Co on the Al site (CoAl) in wurtzite aluminium nitride (P63mc, No. 186) (most stable configuration of each charge state) was studied in r2SCAN (remark: not checked against measurements), where its donor level (+1/0) above E_v equals 0.56 eV, its pressure coefficient of the (+1/0) transition level relative to the valence band maximum equals 3 meV/GPa and its d(E_C − E_T)/dp, +1/0 level equals 39 meV/GPa. Within ωB97M-V/SMD//B3LYP-D4, B–F bond cleavage in [B(OH)2F–F]⁻ via acid hydrolysis with aqueous H3O⁺ (extra explicit H2O: 3, etchant: 1 mol/L, mechanism: dissociative) (remark: this method missed its lab check; the change with temperature is unreliable) is found to have a Gibbs free energy of activation ΔG‡ at 80 °C for the greatest climb from the reactants or any previously reached minimum of 56.8 kJ mol⁻¹, a log10 k (Eyring, per bond, k in s⁻¹, 80 °C, 1 M etchant) of 4.5, a Gibbs free energy of activation ΔG‡ at 160 °C for the greatest climb from the reactants or any previously reached minimum of 72.3 kJ mol⁻¹ and a log10 k (Eyring, per bond, k in s⁻¹, 160 °C, 1 M etchant) of 4.2. the gas-phase ion-pair formation e⁻ + Te(NH2)(NEtMe) → Te(NH2)⁻ + NEtMe⁺ (rearranged) + e⁻ was studied in B2GP-PLYP-D3(BJ)//ωB97X-D3(BJ) (remark: not checked against measurements), where its E_th (thermochemical, 0 K) equals 5.51 eV. Within RPBE, a 6-atom W cluster on bare tetragonal W2N(001), of the β-Mo2N type (unreacted with the surface) (remark: the same calculation in r2SCAN+rVV10 missed its lab check; a larger cell may hold a lower, longer shape; rests on an intact structure that is metastable against reacting with the surface; the program warned about an electronic state; the surface is metastable, as it has a lower form) is found to have an energy of the heaped or upright form less the flat-lying form of -0.41 eV.